DFT results

compound & space group & case & theory & remark & result \\
\hline
diamond cubic Si & Fd-3m & interstitial C next to interstitial F, charge 0, Cs symmetry, local vibrational mode: the highest of 3 & DFT-r2SCAN & - & ¹²C→¹³C isotope shift of the harmonic frequency for the defect's C atom -27.5 cm-1; change in harmonic wavenumber when one silicon-28 atom 1.65 Å from the defect's fluorine is replaced by silicon-30 -3.8 cm-1 \\
quartz (silicon dioxide) & P3_221, trigonal & C_Si–F_O, charge -1, C1 symmetry, local vibrational mode: the 2nd highest of 3, in a phonon gap & DFT-r2SCAN & its lab check passed, but had no case like this & ¹²C→¹³C isotope shift of the harmonic frequency for the defect's C atom -5.5 cm-1 \\
gallium(III) nitride & - & B_Ga–V_Ga, charge -3, C1 symmetry, local vibrational mode: the 5th highest of 6 found about its light atoms, in a phonon gap & DFT-r2SCAN & its lab check passed, but had no case like this; the defect has a further local mode, which wasn't calculated; further local modes may be missing & change in harmonic wavenumber when the defect's boron-11 atom is replaced by boron-10 8.1 cm-1 \\
monoclinic HfO2 & P21/c & Zr on Hf's site next to interstitial H, charge -1, C1 symmetry, local vibrational mode: the highest of 3 & DFT-r2SCAN & - & deuterium isotopic shift Δν in the harmonic approximation (D substituted for the defect H) -429.7 cm-1; harmonic H/D frequency ratio with the defect's H replaced by D 1.396 \\
4H-silicon carbide & - & Si_C–H_i, 4H polytype, charge -1, Cs symmetry, local vibrational mode: the 3rd highest of 3 & DFT-r2SCAN & - & deuterium isotopic shift Δν in the harmonic approximation (D substituted for the defect H) -346.1 cm-1; harmonic H/D frequency ratio with the defect's H replaced by D 1.345 \\
sapphire (aluminum oxide) & - & H_i–O_i, charge +1, C1 symmetry, local vibrational mode: the 3rd highest of 4, a bend or wag of H across its bond to O & DFT-r2SCAN & - & deuterium isotopic shift Δν in the harmonic approximation (D substituted for the defect H) -299.9 cm-1; harmonic H/D frequency ratio with the defect's H replaced by D 1.326; harmonic isotopic shift on replacing ¹⁶O with ¹⁸O at a site 1.05 Å from the defect's H -3.4 cm-1 \\
monoclinic gallium(III) oxide & - & F_O–H_i, charge 0, at a 3-fold site of O, C1 symmetry, local vibrational mode: the 2nd highest of 3, mainly a stretch of Ga-H & DFT-r2SCAN & - & deuterium isotopic shift Δν in the harmonic approximation (D substituted for the defect H) -359.8 cm-1; harmonic H/D frequency ratio with the defect's H replaced by D 1.367 \\